crystal; space group; system; theory; remark; result
Cd2Zn3Se4Te; Imm2; -; PBE; doubtful; direction-averaged hole mass m_h (harmonic mean) 0.177 m_0
monoclinic ordered In0.25Ga0.25Al0.5Sb; Cm; -; PBEsol; -; "direction-averaged hole mass m_h (harmonic mean) 0.078 m_0; shear modulus (VRH average) 26.94 GPa; Young's modulus E in the Hill approximation 68.60 GPa; polycrystalline Poisson's ratio ν (Hill average) 0.273; estimated Vickers hardness (empirical correlation) 4.067 GPa"
monoclinic BiSb5Se2Te7; Cm; -; r2SCAN+rVV10; doubtful: the gap is so narrow that the bands may be inverted; direction-averaged hole mass m_h (harmonic mean) 0.197 m_0
tetragonal Sc2AsPO8; I-4m2; -; TASK; -; direction-averaged hole mass m_h (harmonic mean) 3.074 m_0
SnSSe; P3m1; -; PBE+D3(BJ); -; direction-averaged hole mass m_h (harmonic mean) 0.743 m_0
CaCdSn2O6; R3; -; mBJ; -; direction-averaged hole mass m_h (harmonic mean) 2.568 m_0
AlInB10As12; Cm; -; r2SCAN; -; direction-averaged hole mass m_h (harmonic mean) 0.296 m_0
ScBi2AlO6; R3; -; r2SCAN; -; direction-averaged hole mass m_h (harmonic mean) 1.637 m_0
Hf3ZrO8; I-42m; -; PBEsol; doubtful; direction-averaged hole mass m_h (harmonic mean) 1.276 m_0
rhombohedral ordered LiScTe0.5Se1.5; R3m; -; PBEsol; -; direction-averaged hole mass m_h (harmonic mean) 0.808 m_0
In2ScAlO6; R3; -; r2SCAN; doubtful; direction-averaged hole mass m_h (harmonic mean) 2.702 m_0
triclinic ordered Sn0.25Si0.75S0.25Se1.75; P1; -; PBEsol; -; direction-averaged hole mass m_h (harmonic mean) 1.154 m_0
3R-MoS2; R3m; sheet, 1 layer; SCAN; -; direction-averaged hole mass m_h (harmonic mean) 0.550 m_0
monoclinic ordered GaTe0.5Se0.25S0.25; Cm; -; rVV10; -; "direction-averaged hole mass m_h (harmonic mean) 0.223 m_0; shear modulus (VRH average) 15.09 GPa; Young's modulus E in the Hill approximation 38.52 GPa; highest zone-center phonon frequency of the computed cell 290.8 cm-1; ΔH_mix relative to Ga4Se3S (Cm) and Ga4Te3S (Cm) 1.053 meV atom⁻¹; polycrystalline Poisson's ratio ν (Hill average) 0.276"
MgCd2Cl6; P-31m; -; revPBE+D3(BJ); doubtful; direction-averaged hole mass m_h (harmonic mean) 1.556 m_0
tetragonal SrCa2AsBr3; P4/mmm; -; LDA; -; "direction-averaged hole mass m_h (harmonic mean) 0.277 m_0; shear modulus (VRH average) 24.57 GPa; Young's modulus E in the Hill approximation 61.32 GPa; ΔH_mix relative to Ca3AsBr3 (Pm-3m) and Sr3AsBr3 (Pm-3m) 19.67 meV atom⁻¹; polycrystalline Poisson's ratio ν (Hill average) 0.248; speed of sound (longitudinal, polycrystalline) 4.330 km/s"
beta-GaS; P6_3/mmc; atomically thin sheet, 2 layers; PBE+D3(BJ); -; direction-averaged hole mass m_h (harmonic mean) 3.343 m_0
CdAlGaSe4; I-4; -; r2SCAN; doubtful; direction-averaged hole mass m_h (harmonic mean) 0.414 m_0
Ba4AlFeNb2O12; Amm2; -; PBE; -; "direction-averaged hole mass m_h (harmonic mean) 1.414 m_0; maximum local spin moment 3.938 μB; ΔH_mix relative to Ba2FeNbO6 (Pmm2) and Ba2AlNbO6 (Pmm2) 2.341 meV atom⁻¹"
triclinic ordered Hf0.5Zr0.5WO5; P1; -; LDA; doubtful; direction-averaged hole mass m_h (harmonic mean) 2.607 m_0
rhombohedral InSbSe3; R3m; -; PBE+D3(BJ); -; direction-averaged hole mass m_h (harmonic mean) 0.374 m_0
hexagonal ordered Ge1.5Sn1.5N4; P-6; -; PBEsol; doubtful; direction-averaged hole mass m_h (harmonic mean) 1.843 m_0
tetragonal SrCdF4; P4/mmm; -; r2SCAN; doubtful; direction-averaged hole mass m_h (harmonic mean) 1.958 m_0
cubic ordered TiCoSb0.25As0.75; P-43m; -; PBEsol; doubtful; direction-averaged hole mass m_h (harmonic mean) 1.400 m_0